According to r²SCAN ΔSCF on r²SCAN+rVV10 geometries, a surface Hf atom (bonded to 6 O, and to N of the adsorbate; 3.1 Å below the adsorbate-free surface's top heavy atom) beside the adsorbed product of the step O-H* + O-Hf(C5H5)(NMe2)2* → (O)2Hf(C5H5)(NMe2)* + HNMe2 (earlier: HfCp(NMe2)3 binds at O-H and loses NMe2 as HNMe2) on amorphous HfO2 surface with OH at an areal density of 6.7 nm⁻² (areal coverage of 0.84 per square nanometer) (remark: its lab check passed, but had no case like this; one small patch, and a learned potential made the glass; the product may have lower forms; less sure for a transition metal in a compound) has a XPS chemical shift of Hf 4f7/2 from the substrate component of 0.44 eV, an initial-state contribution to the substrate-referenced hafnium 4f7/2 binding-energy shift of 0.44 eV and a Hf 4f7/2 core-level shift from the substrate line (final-state part only) of 0.00 eV.